Computed values

With DFT (PBEsol), we obtain for NbVN2 (space group Imm2) a ν_VRH of 0.221, a longitudinal sound speed in the polycrystalline material of 9.368 km/s, a polycrystalline shear wave velocity of 5.605 km/s and a ΘD (elastic) of 869.5 K.
Calculations on Sr2AuSb (space group Fm-3m) with DFT-LDA yield a ν_VRH of 0.264, a longitudinal sound speed in the polycrystalline material of 3.406 km/s, a polycrystalline shear wave velocity of 1.930 km/s and a ΘD (elastic) of 210.5 K.
Calculations on NbPtGa (space group F-43m) with vdW-DF3-opt1 yield a ν_VRH of 0.332, a longitudinal sound speed in the polycrystalline material of 4.957 km/s, a polycrystalline shear wave velocity of 2.489 km/s and a ΘD (elastic) of 316.5 K.
With DFT (PBEsol), we obtain for PdAuCuZn (space group Pmmm) a ν_VRH of 0.340, a longitudinal sound speed in the polycrystalline material of 4.426 km/s, a polycrystalline shear wave velocity of 2.178 km/s and a ΘD (elastic) of 302.2 K.
Calculations on half-Heusler ZrIrAs with DFT (PBEsol) yield a ν_VRH of 0.331, a longitudinal sound speed in the polycrystalline material of 4.978 km/s, a polycrystalline shear wave velocity of 2.502 km/s and a ΘD (elastic) of 314.0 K.
With r2SCAN meta-GGA, we obtain for Ba2CaSeO6 (space group Fm-3m) a ν_VRH of 0.248, a longitudinal sound speed in the polycrystalline material of 6.198 km/s, a polycrystalline shear wave velocity of 3.586 km/s and a ΘD (elastic) of 493.4 K.
Calculations on Y2AgSi (space group Amm2) with DFT (PBEsol) yield a ν_VRH of 0.277, a longitudinal sound speed in the polycrystalline material of 4.876 km/s, a polycrystalline shear wave velocity of 2.707 km/s and a ΘD (elastic) of 316.0 K.
Calculations on RuLiZn2 (space group Fm-3m) with HSE06 hybrid DFT yield a ν_VRH of 0.338.